When a layer of atomic H on the Al/Ru-terminated RuAl(110) surface (10.5 H atoms/nm²) is calculated with RPBE on rescaled rev-vdW-DF2 geometries (remark: the same calculation in rev-vdW-DF2 missed its lab check on pure metals), the mean adsorption energy per adsorbed H atom w.r.t. ½ H2 in the gas phase, negative if exothermic is -0.53 eV.